| Compound | Symmetry | System | Method | Remark | Surface energy σ [J/m^2] |
|---|---|---|---|---|---|
| Pd3Li | Pm-3m | (111) surface, 9.0 Å film | PET-OMat-S (machine-learned potential) | - | 1.13 |
| LiSbSe2 (010) surface | Cm, monoclinic | film thickness 8.4 Å | PBE | doubtful: it includes the strain energy of another functional's geometry | 0.17 |